crystal	symmetry	method	result
Ga$_{2}$SiS	I$\bar{4}$2d	HSE	theoretical least direct gap 2.26 eV; theoretical band gap with spin-orbit coupling 2.08 eV
La$_{2}$H$_{4}$Po	R$\bar{3}$m	r²SCAN	distance to the next valence band 0.00 eV